{"formula": "chalcopyrite P2SnZn", "sg": "I-42d", "case": "Co_Zn center, 12.5% Co substitution", "xc": "PBEsol", "remark": "doubtful: the moment doesn't fit the electron count, so bands are partly filled on this k-mesh", "calculated HOMO-LUMO energy gap ΔEHL [eV]": 0.000}
{"formula": "SrZnB2O5", "sg": "C2", "case": "neutral B interstitial, 27-atom cell", "xc": "DD-RSH-CAM", "calculated HOMO-LUMO energy gap ΔEHL [eV]": 3.547, "total spin magnetic moment of the cell [μB]": 1, "maximum atom-resolved spin moment [μB]": 0.277}
{"formula": "H2HfSe2", "sg": "P-1", "case": "V_Se^0 center, 35-atom supercell", "xc": "BEEF-vdW", "calculated HOMO-LUMO energy gap ΔEHL [eV]": 0.000}
{"formula": "Sn2BiSb3Te8", "sg": "R3m", "case": "Si substituting for Sb (site 1 of 3), 16.7% Si", "xc": "LAK", "calculated HOMO-LUMO energy gap ΔEHL [eV]": 0.000}